DFT results

When HfO$_{2}$:Co (Pca2₁, 9.38% cation-site substitution, 4.69% of O sites vacant for charge balance) (0 GPa, Hf$_{29}$Co$_{3}$O$_{61}$ quasirandom supercell, single configuration) is calculated with r2SCAN+rVV10 (remark: not checked against measurements), the lattice constant a is 5.189 Å, the lattice constant b is 5.018 Å and the lattice constant c is 5.046 Å.
When one W atom on free-standing monolayer 1H-WS2 with a vacancy of one W and three of its S neighbours (cut from the upper face) is calculated with RPBE on r2SCAN+rVV10 geometries (remark: not checked against measurements; the top is a crossing of two electronic states; assumes that the spin changes freely; leaving the opening costs more; this method shows no barrier at that structure), the barrier to pass through the sheet from where it lands (from above) is -0.08 eV.
When TiO$_{2}$:Al (rutile, 2 Al_Ti + 1 V_O in 24 f.u.) (lowest-energy configuration found, relaxed to zero stress, space group Cm, parent rutile axes with a ≤ b) is calculated with DFT-PBEsol (remark: the same calculation in r2SCAN+rVV10 missed its lab check; functionals disagree on whether it's polar; the cell is polar, so this may be a frozen ferroelectric's response; undoped rutile TiO2 comes out much too soft), the soft-mode frequency along a is 68 cm-1, the soft-mode frequency along b is 68 cm-1, the soft-mode frequency along c is 34 cm-1, the soft-mode share of the ionic permittivity along a is 0.17, the soft-mode share of the ionic permittivity along b is 0.17 and the soft-mode share of the ionic permittivity along c is 0.85.
When the conversion of adsorbed MoOF$_{4}$ and adsorbed hydrogen into adsorbed MoOF$_{3}$ and adsorbed HF on Mo(110) is calculated with rev-vdW-DF2 (remark: this method missed its lab check; the saddle is only one stage's, and another may be higher; DFT didn't follow the whole path), the activation barrier from the separately adsorbed reactants is 1.47 eV.
We ran ωB97X-D3(BJ) on the WOF$_{4}$ + HI → WOF$_{3}$I + HF protolysis transition state in the gas phase (on the S = 0 spin surface) and found that its magnitude of the imaginary frequency is 591 cm-1 and its total Hirshfeld charge on the first reactant's atoms is 0.00 e.
When the (11$\bar{2}$0)-plane 180° domain wall of wz-Al$_{0.625}$Sc$_{0.375}$N ((11-20) armchair IDB, one 240-site random-alloy cell) is calculated with r2SCAN+rVV10, the lattice constant a (of a single domain) is 3.290 Å and the lattice constant c (of a single domain) is 4.961 Å.
When the gas-phase ion-pair formation e⁻ + i-C3F7CN → i-C3F7⁺ + CN⁻ + e⁻ (parent molecule: heptafluoroisobutyronitrile) is calculated with r2SCAN-D4//ωB97X-D3(BJ) (remark: not checked against measurements), the thermochemical threshold energy at 0 K is 10.70 eV.
When Zr substituting for W in free-standing monolayer 2H-WSe$_{2}$ is calculated with r2SCAN+rVV10 with spin–orbit coupling (remark: such values missed their lab check), the transition level above valence band (0/-1) is 0.44 eV, the transition level below conduction band (0/-1) is 0.97 eV, the transition level relative to the vacuum level (0/-1) is -4.65 eV, the transition level above valence band (-1/-2) is 1.23 eV, the transition level below conduction band (-1/-2) is 0.18 eV and the transition level relative to the vacuum level (-1/-2) is -3.86 eV.
We ran ωB97M-V//r2SCAN+rVV10 on the reaction N-H* + Hf(NMe2)4 → N-Hf(NMe2)3* + HNMe2 (Hf(NMe2)4 = tetrakis(dimethylamido)hafnium) at a full inhibitor layer of methanesulfonic acid (bound by MeSO3H + NH2* → CH3SO3* + NH3; 3.4 per nm²) on amorphous Si$_{3}$N$_{4}$ surface with 4.3 NH$_{2}$ nm⁻² and 4.3 NH nm⁻² (supercell area of 1.16 nm²) (remark: not checked against measurements; its edge-sharing tetrahedra may be unusually reactive; one patch of a glass that a learned potential made; the slab has a lower form) and found that its transition-state energy (relative to the separated reactants) is 0.94 eV, its activation barrier (from the adsorbed state) is 1.90 eV, its shift of the transition-state energy by the inhibitor (inhibited less uninhibited surface, each at its best site) is 1.93 eV, its reaction energy (from the separated reactants to the adsorbed products) is 0.89 eV and its reaction energy (from the separated reactants to the separated products) is -0.48 eV.
When an O atom (bonded to 1 In and 2 Ga; 3.86 Å from the defect) at interstitial H (charge -1; as a hydroxyl; nearest metals Ga at 2.4 Å, In at 2.5 Å, Zn at 2.7 Å, In at 2.9 Å and In at 3.0 Å) in amorphous InGaZnO$_{4}$ with a low mass density of 4.75 g cm⁻³ is calculated with HSE06 on r2SCAN geometries (remark: such values missed their lab check; a learned potential made the glass; metals trap two of the electrons, and in HSE06 such forms are almost never as stable as charge +1; the sign means little, as η is near 1), the quadrupole coupling C_Q of ¹⁷O is 5.46 MHz.
We ran PBEsol on r2SCAN geometries on germanium interstitial in amorphous InGaZnO$_{4}$ (charge q = +4, E$_{F}$ − E$_{VBM}$ = E$_{g}$/2, mean of the per-cell minimum-energy sites) (remark: not checked against measurements; a learned potential made the glass) and found that its solution energy (against bulk Ge) is -4.08 eV and its solution energy (against a free Ge atom) is -8.22 eV.
We ran transition-state theory on rev-vdW-DF2//r2SCAN+rVV10 on the reaction OH* + Hacac → acac* + H2O (Hacac = acetylacetone (enol)) on native cobalt oxide, modelled as wurtzite CoO(0001) with 5.7 bridging OH/nm² (supercell area 1.40 nm², p$_{gas}$ = 10 Pa) (remark: this method missed its lab check on sticking probabilities; this method nearly closes the oxide's gap) and found that its log10 of the net rate per site in s⁻¹, ignoring competing reactions (150 °C) is 3.1, its log10 of the net rate per site in s⁻¹, ignoring competing reactions (250 °C) is 2.3, its log10 of the net rate per site in s⁻¹, ignoring competing reactions (350 °C) is 1.9 and its log10 of the net rate per site in s⁻¹, ignoring competing reactions (450 °C) is 1.5.
When MoCl5 adsorbed on a full inhibitor layer of (dimethylamino)trimethylsilane (bound by SiMe3(NMe2) + H* → SiC3H9* + C2H7N; 2.7 per nm²), less one molecule per cell, on amorphous Al2O3 with 7.2 OH per nm² (1.11 nm² cell) is calculated with HSE06-D3(BJ)//r2SCAN+rVV10 (remark: not checked against measurements; one patch of a glass that a learned potential made; the slab has a lower form), the molecular adsorption energy (negative if bound) is -1.56 eV.
When a pair of neutral B and O atoms in vacuum (lowest state found, head-on (180° c.m. scattering), c.m. energies) is calculated with scalar-relativistic LDA (remark: not checked against measurements), the distance of closest approach (at 1000 eV) is 0.1991 Å and the distance of closest approach (at 3000 eV) is 0.1052 Å.
When a nearest-neighbor V$_{O}$–V$_{Zr}$ pair in monoclinic zirconia (P2$_{1}$/c) (charge -3, spin 1/2, on the O site with 3 Zr at a mean 2.09 Å, about C1 symmetry, nucleus: Zr with 6 O at 2.04 to 2.26 Å, with the most spin) is calculated with r2SCAN on HSE06 geometries (remark: not checked against measurements), the quadrupole coupling eQVzz/h of ⁹¹Zr is -50.3 MHz.
When the gas-phase reaction Cu(P(CH3)3)(acac) → Cu(acac) + P(CH3)3 (acac: acetylacetonate) is calculated with RPBE//PBE0-D3(BJ) (remark: not checked against measurements), the reaction enthalpy at 298 K is 155.0 kJ/mol.
When near-interface H interstitial in SiO$_{2}$/Si(111) (depth 2.5 Å in Si (interface 2), bonded to 2 Si in charge state +1 and to 1 Si in charge state -1) is calculated with hybrid DFT (HSE06) (remark: one site in one model), the net spin moment (charge state -1) is 0.00 μB, the length of the H atom's shortest bond, to Si (charge state -1) is 1.712 Å and the intrinsic atomic orbital (IAO) charge of the H atom (charge state -1) is -0.25 e.
When the reaction O-H* + Hf(MeCp)2Me(OMe) → O-Hf(MeCp)2Me* + MeOH (Hf(MeCp)2Me(OMe) = methoxo(methyl)bis(methylcyclopentadienyl)hafnium) at a full inhibitor layer of (dimethylamino)trimethylsilane (bound by SiMe3(NMe2) + H* → SiC3H9* + C2H7N; 2.8 per nm²) on a-SiO$_{2}$ with a surface OH coverage of 4.1 per nm² (supercell area 1.45 nm², p$_{gas}$ = 10 Pa) is calculated with transition-state theory on rev-vdW-DF2//r2SCAN+rVV10 (remark: not checked against measurements; a higher saddle may lie on the way; a spectator ligand has slipped on or left its metal; one patch of a glass that a learned potential made; the slab has a lower form; with estimated vibrations), the log10 of the net rate per site in s⁻¹, ignoring competing reactions (150 °C) is -37.3, the log10 of the net rate per site in s⁻¹, ignoring competing reactions (250 °C) is -31.1 and the log10 of the net rate per site in s⁻¹, ignoring competing reactions (350 °C) is -26.9.
When randomly placed Ti vacancies in titanium carbide (Fm$\bar{3}$m) (Ti-site fraction 6%, overall site fraction 2.9/100) is calculated with DFT-PBEsol, the density is 4.80 g/cm³ and the volume change from the perfect crystal with as many sites (uncertain by 0.5 points or more) is -0.4 %.
When the etch step *Ga + *OH + HI(g) → *Ga-I + H2O(g) (HI turning OH into H2O) on GaN(0001) surface with 3/4 ML OH and 1/4 ML H$_{2}$O atop the surface Ga atoms (cell area 1.05 nm²) is calculated with ωB97M-V//r2SCAN+rVV10 (remark: not checked against measurements; the polar slab has an unscreened field; the surface is metastable, as it has a lower form), the reaction energy (from the separated reactants to the separated products) is -0.67 eV.
We ran rev-vdW-DF2 on the SiH$_{3}$F adsorbate on the Ni/Si-terminated NiSi(111) facet (remark: this method missed its lab check on binding energies) and found that its harmonic free energy of adsorption at 10 Pa (200 °C) is 0.75 eV, its harmonic free energy of adsorption at 10 Pa (300 °C) is 0.96 eV and its harmonic free energy of adsorption at 10 Pa (400 °C) is 1.16 eV.
We ran DFT (r2SCAN) on the Σ13 (320)[001] symmetric tilt grain boundary in fcc Al and found that its radius of the largest interstitial hole, to the nearest nucleus is 2.29 Å.
When the interface joining the (111) face of fcc copper to the (010) face of MnP-type PtSi (written bottom/top, 24:4 surface unit cells matched, mismatch strain up to 1.2%, each crystal twisted by 8° from the previous one (close-packed rows)) is calculated with DFT (r2SCAN) (remark: an idealized interface), the net Bader charge per area of the lower Cu is 0.4 e/nm² and the net Bader charge per area of the upper PtSi is -0.4 e/nm².
When a neutral Sb atom on Si's site in clean silicon (001) 2×1 surface under an equibiaxial in-plane strain of +1.5% (surface supercell of 2.44 nm²) is calculated with rev-vdW-DF2//r2SCAN+rVV10 (remark: r2SCAN+rVV10 missed its lab check), the segregation energy from the ninth atomic layer to the top atomic layer (negative if favourable) is -1.48 eV, the segregation energy from the ninth atomic layer to the second atomic layer (negative if favourable) is -0.46 eV, the segregation energy from the ninth atomic layer to the third atomic layer (between the dimer rows) (negative if favourable) is -0.35 eV, the segregation energy from the ninth atomic layer to the third atomic layer (under a dimer row) (negative if favourable) is -0.13 eV, the segregation energy from the ninth atomic layer to the fourth atomic layer (between the dimer rows) (negative if favourable) is -0.30 eV and the segregation energy from the ninth atomic layer to the fourth atomic layer (under a dimer row) (negative if favourable) is -0.22 eV.